Simulation summary

| compound | symmetry | system | theory | remark | isotropic hyperfine coupling constant a_iso for ¹¹⁵In [MHz] | b(¹¹⁵In) (A∥ = a + 2b) [MHz] |
|---|---|---|---|---|---|---|
| c-In2O3 | - | Y atom occupying an In lattice site (YIn), charge +1, spin 1/2, on the In site with 6 O at a mean 2.19 Å, about C2 symmetry, nucleus: In with 5 O at 2.10 to 2.20 Å, 2.53 Å from the atom with the most spin, mean of 2 alike | PBEsol on HSE06 geometries | the isotropic part lacks core polarization | -94.5 | 1.69 |
| InGaZnO4 | P2/m | Li on Zn's site next to N on O's site, Ga and Zn ordered in rows, charge +3, spin 1/2, on the O site with 2 Ga and 2 Zn at a mean 1.99 Å, about C1 symmetry, nucleus: In with 6 O at 2.08 to 2.24 Å, 3.05 Å from the atom with the most spin | r2SCAN on HSE06 geometries | the isotropic part lacks core polarization | 46.6 | 4.01 |